HSE06 run on interstitial H near the interface of Al2O3 on As-terminated In0.5Ga0.5As(001), defect 1.2 Å deep in In₀.₅Ga₀.₅As from its bottom As-terminated (001) face (interface 2, with Al₂O₃), +1 state bonded to 1 As, -1 state to 1 As (remark: one site in one model; one charge is only metastable; includes a wider rearrangement of the stack; this method missed its lab check) finished: trap energy ET − EV for the +1/-1 transition, with respect to the In₀.₅Ga₀.₅As valence band = 0.67 eV, thermodynamic transition level (+1/-1), energy below the conduction band edge of In₀.₅Ga₀.₅As = -0.15 eV, (+1/-1) charge transition level above the VBM of amorphous Al₂O₃ = 4.24 eV, energy from the +1/-1 transition level up to the amorphous Al₂O₃ CBM = 1.19 eV